formula  space group  functional  long-wavelength limit of the optical refractive index n_∞  clamped-ion dielectric permittivity ε(∞)  n at 589 nm  double refraction at long wavelengths  refractive-index anisotropy at 589 nm  threshold energy for direct absorption of 1 per micrometer [eV]
Tl2NiHfO6  R3, #146  r²SCAN+U shifted to the HSE06 gap  2.32  5.40  2.53  0.169  0.221  2.19